First-principles data

## a layer of atomic O on the Cu(100) surface, 5.1 O atoms/nm²
RPBE on rescaled rev-vdW-DF2 geometries results
remark: the same calculation in rev-vdW-DF2 missed its lab check on pure metals
mean adsorption energy per adsorbed O atom with respect to gaseous H2O minus H2, negative = exothermic: 0.77 eV

## layer of atomic O on the Si-terminated hexagonal MoSi2(10-11) surface, 9.8 O atoms/nm²
r2SCAN+rVV10 on rescaled rev-vdW-DF2 geometries results
remark: the same calculation in rev-vdW-DF2 missed its lab check on pure metals; the layer reconstructs the surface, and other reconstructions may be lower
mean adsorption energy per adsorbed O atom with respect to gaseous H2O minus H2, negative = exothermic: -1.46 eV

## layer of O adatoms on Co/Si-terminated CoSi(100), 10.3 O atoms/nm²
RPBE on rescaled rev-vdW-DF2 geometries results
remark: the same calculation in rev-vdW-DF2 missed its lab check on pure metals; the clean slab may be magnetic; metastable, as a structure with a displaced host atom lies lower
mean adsorption energy per adsorbed O atom with respect to gaseous H2O minus H2, negative = exothermic: 0.17 eV

## layer of O adatoms on Al/Co-terminated CoAl(110), 4.4 O atoms/nm²
BEEF-vdW on rescaled rev-vdW-DF2 geometries results
remark: the same calculation in rev-vdW-DF2 missed its lab check on pure metals
mean adsorption energy per adsorbed O atom with respect to gaseous H2O minus H2, negative = exothermic: -0.94 eV

## a layer of atomic O on the Rh(100) surface, 5.2 O atoms/nm²
r2SCAN+rVV10 on rescaled rev-vdW-DF2 geometries results
remark: the same calculation in rev-vdW-DF2 missed its lab check on pure metals
mean adsorption energy per adsorbed O atom with respect to gaseous H2O minus H2, negative = exothermic: 0.32 eV

## layer of O atoms adsorbed on the Ru(0001) surface, 15.7 O atoms/nm²
BEEF-vdW on rescaled rev-vdW-DF2 geometries results
remark: the same calculation in rev-vdW-DF2 missed its lab check on pure metals
mean adsorption energy per adsorbed O atom with respect to gaseous H2O minus H2, negative = exothermic: 0.26 eV